Crystal & System & Functional & Remark & Result \\
\hline
polar orthorhombic (Pca21) Hf0.5Zr0.5O2 & stress-free, one quasi-random Hf16Zr16O64 cell, single domain, axis 1 the long one and 3 along the polarization as counted from fluorite & DFT-LDA & not checked against measurements & piezoelectric tensor element e33 -1.61 C/m²; piezoelectric tensor element e31 -1.24 C/m²; piezoelectric tensor element e32 -1.52 C/m²; piezoelectric tensor element e15 -0.17 C/m²; piezoelectric tensor element e24 0.74 C/m² \\
the aqueous cleavage of the Si-N bond of SiF3-N(SiH3)2 (a cluster model of silicon nitride) by water (helped by F⁻) & 3 further explicit waters, etchant at 1 mol/L, associative path & LC-ωPBE-D3(BJ)/SMD//B3LYP-D4 & this method missed its lab check; in ωB97M-V/SMD it lies below a neighboring minimum, so is no barrier from that side & TS3 Gibbs energy vs. free reactants (2 H transfers, 25 °C) 19.3 kJ/mol; TS5 Gibbs free energy w.r.t. reactants at infinite separation (H transfer, 25 °C) 6.6 kJ/mol; free energy of the sixth transition state (Si-N bond breaking) relative to the isolated reactants at 25 °C 5.7 kJ/mol \\